{"compound": "Mg4TeSe2S", "space_group": "I-42m", "method": "hybrid DFT (HSE06)", "calculated minimum direct band gap [eV]": 3.37}
{"compound": "CuAlGeS4", "space_group": "I-4", "method": "hybrid DFT (HSE06)", "calculated minimum direct band gap [eV]": 3.08}
{"compound": "SrCa₃O₄", "space_group": "Pm3̄m, No. 221", "method": "hybrid DFT (HSE06)", "calculated minimum direct band gap [eV]": 5.02}
{"compound": "Ca₂GeO₄", "space_group": "Cmc2₁, No. 36", "method": "r²SCAN0", "calculated minimum direct band gap [eV]": 6.51, "mass per unit volume [g/cm3]": 4.49, "decomposition energy (negative if stable) [meV per atom]": 183, "measured": "Ca2GeO4 (α): density 3.62 g/cm³"}
{"compound": "CaBi2Se4", "space_group": "R-3m", "method": "hybrid DFT (HSE06)", "calculated minimum direct band gap [eV]": 1.31}
{"compound": "B₆O", "space_group": "R3̄m, No. 166", "method": "hybrid DFT (HSE06)", "calculated minimum direct band gap [eV]": 2.81}
{"compound": "Ca₂Al₂O₅", "space_group": "Ima2, No. 46", "method": "hybrid DFT (HSE06)", "calculated minimum direct band gap [eV]": 5.30}
{"compound": "Zn₂GaO₂N", "space_group": "Cmc2₁, No. 36", "method": "hybrid DFT (HSE06)", "calculated minimum direct band gap [eV]": 2.61, "mass per unit volume [g/cm3]": 5.79, "decomposition energy (negative if stable) [meV per atom]": 19}